First-principles data

[PBEsol + dilute-defect thermodynamics] Mo5Si3 (space group I4/mcm), 0.2 at.% excess Si (remark: the same calculation in r2SCAN missed its lab check on diffusion in compounds): effective activation energy at 300 °C of diffusion by the Mo interstitial, formation plus migration (in the basal plane) = 7.35 eV, effective activation energy at 300 °C of diffusion by the Si interstitial, formation plus migration (in the basal plane) = 5.22 eV